Simulation summary

According to GGA-PBEsol, hexagonal Hf$_{5}$Ta intermetallic (P$\bar{6}$2m) has a volume of 20.9 Å³ per atom.
According to r²SCAN, orthorhombic Hf$_{2}$PbGeO$_{8}$ (Cmmm) has a volume of 12.0 Å³ per atom.